{"compound": "ion-pair production in the gas phase (e + SeHBr → SeBr⁺ + H⁻ + e)", "method": "r2SCAN-D4//ωB97X-D3(BJ)", "remark": "not checked against measurements", "Eth (thermochemical, 0 K) [eV]": 11.24}